Calculated properties

* Mn-Ni compound MnNi2 (space group C2/m, no. 12): PBEsol+DMFT (remark: not the ground state) computed band gap 0.00 eV
* indium niobate (space group Pnc2, no. 30), +2.4% biaxial strain in the (001) plane, other dimensions held: r2SCAN+D3(BJ) energy relative to the unstrained cell 17.61 meV/atom, mean in-plane stress, positive in tension 9.260 GPa
* Ba4PI4Br (space group C2/m, no. 12), -0.8% biaxial strain in the (100) plane: DFT-HSE06 computed band gap 2.35 eV
* Mg3Sc2Os (space group P4/mmm): AM05 formation energy -0.21 eV per atom
* Pt-Pd-Ag-In compound PtPdAgIn (space group Pmmm, no. 47): DFT-r2SCAN volume 16.6 Å³ per atom
* TiZn2Al (space group P4/mmm): DFT-HSE06 volume 15.0 Å³ per atom
* LiVF6 (space group C2/m), -1.2% uniaxial strain along [001]: r2SCAN+D3(BJ) (remark: without LO-TO splitting) highest zone-center phonon 692 cm⁻¹
* CsRbBr2 (space group R-3m): DFT-r2SCAN (remark: without LO-TO splitting) highest zone-center phonon 85 cm⁻¹
* Li2SrGeSe2S2 (space group Fmm2): DFT-PBEsol static dielectric constant 10.5
* ZnIn2Cl4 (zinc indium chloride) (space group C2/m, no. 12): DD-RSH-CAM computed smallest direct gap 3.633 eV
* HfCl4 (space group I-42m): DFT (LDA) computed band gap 4.42 eV
* La2Ni3Ge (lanthanum nickel germanide) (space group P-6m2, no. 187), -1% biaxial strain in the (0001) plane: MACE-MPA-0 (machine-learned potential) (remark: without LO-TO splitting) highest zone-center phonon 227 cm⁻¹
* Cs4AuCuAs2 (cesium gold copper arsenide) (space group C2/m, no. 12): DFT-r2SCAN electron effective mass 0.42 electron masses
* Zr2Zn3Ge (zirconium zinc germanide) (space group Pmm2, no. 25): DFT-HSE06 formation energy -0.42 eV per atom
* LaCdAsO (space group P4/nmm, no. 129): DFT-PBEsol (remark: without LO-TO splitting) highest zone-center phonon 390 cm⁻¹
* Cd3Zn4S7 (cadmium zinc sulfide) (space group R3m, no. 160): DFT-HSE06 electron effective mass 0.19 electron masses